Calculated properties

r2SCAN meta-GGA run on V2N (P-31m), Fe migration by the vacancy mechanism, on V's site, paired with a vacancy of V finished: Bader charge of Fe (in the lowest state) = 0.44 e, magnetic moment of Fe (in the lowest state) = 2.42 μB, relaxation volume (in the lowest state) = -3.5 Å³, shortest Fe-N distance (in the lowest state) = 1.92 Å
r2SCAN meta-GGA run on copper (Cu) (#225), Fe_Cu at the unstable stacking fault along the 1/2[1-10] slip path on (110) finished: Bader charge of Fe (on the site nearest the fault plane) = 0.42 e, distance from Fe to its nearest atom (on the site nearest the fault plane) = 2.34 Å, Bader charge of Fe (far from the fault) = 0.42 e, distance from Fe to its nearest atom (far from the fault) = 2.528 Å, relaxation volume (far from the fault) = 1.4 Å³
r2SCAN meta-GGA run on ZrN (Fm-3m), Fe migration by the vacancy mechanism, on N's site, paired with a vacancy of N finished: Bader charge of Fe (at the transition state) = -1.42 e, magnetic moment of Fe (at the transition state) = 0 μB, relaxation volume (at the transition state) = 16.3 Å³, shortest Fe-N distance (at the transition state) = 1.92 Å, shortest Fe-Zr distance (at the transition state) = 2.32 Å
r2SCAN meta-GGA run on RuSi (Pm-3m), Fe migration by the vacancy mechanism, on Si's site, paired with a vacancy of Si finished: Bader charge of Fe (at the transition state) = 0.66 e, magnetic moment of Fe (at the transition state) = 3.32 μB, relaxation volume (at the transition state) = 1.8 Å³, shortest Fe-Ru distance (at the transition state) = 2.32 Å